Computed values

crystal, symmetry, case, theory, remark, result
pristine Mo(110) slab, -, "band of the rock of NH2 bonded to two Mo (one mode per cell) at the reacting site before the step NH2* → NH* + H* (earlier: NH2 is adsorbed alone), 1.1 nm² cell", r²SCAN+rVV10, such values missed their lab check in r2SCAN+rVV10, harmonic wavenumber 625 cm-1; harmonic wavenumber with D in place of H 467 cm-1
hydroxylated monoclinic HfO2(-111) with terminal and bridging OH densities of 2.3 and 2.3 nm⁻² respectively, -, "band of the wag of CH2 bonded to two C (one mode per cell) at the reacting site after the step O-H* + Si(nPr)Cl3 → O-Si(nPr)Cl2* + HCl, 1.3 nm² cell", r²SCAN+rVV10, such values missed their lab check in r2SCAN+rVV10; the product may have lower forms, harmonic wavenumber 1349 cm-1
theta-Al2O3, -, "Al vacancy adjacent to H at an interstitial site, charge -2, Cs symmetry, local vibrational mode: the only one, mainly a stretch of O-H", HSE06 at r²SCAN's lattice, -, "harmonic wavenumber (100-site cell, one k-point) 3821 cm-1"
ZrSiO4, I41/amd, "N on O's site next to P on Si's site, charge +1, Cs symmetry, local vibrational mode: the only one", HSE06 at r²SCAN's lattice, "its lab check passed, but had no case like this; may lie within the host's longitudinal optical band", harmonic wavenumber 1139 cm-1